DFT results

| compound | space group | functional | remark | result |
|---|---|---|---|---|
| NiGe | P6/mmm | DFT-r2SCAN | - | 400–700 nm absorption cross section per volume of a sphere in water in the small-particle limit 22 μm²/μm³; 700–1350 nm absorption cross section per volume of a sphere in water in the small-particle limit 4.6 μm²/μm³ |
| Au₆GaSn | No. 148 | DFT-r2SCAN | - | incompressibility 106 GPa |
| Ca₃Co₂Si₄O₁₄ | No. 8 | r2SCAN+U shifted to the HSE06 gap | - | refractive index at 12° from [001] at a wavelength of 589 nm 1.70; RI at 589 nm (vibration direction 11° from a) 1.77; refractive index at 589 nm for light polarized along b 1.78 |
| SrAgIn₄ | No. 63 | DFT-r2SCAN | metallic, and in good metals electrons carry most of the heat | electronic heat conductivity λ_e at 300 K by the Wiedemann–Franz–Lorenz law 26 W/m·K; ratio of bulk modulus to shear modulus 2.18; longitudinal wave velocity 3.30 km/s; transverse acoustic velocity 1.76 km/s; average speed of sound 1.97 km/s; Debye temp. 198 K; amorphous limit of the lattice thermal conductivity 0.43 W/m·K |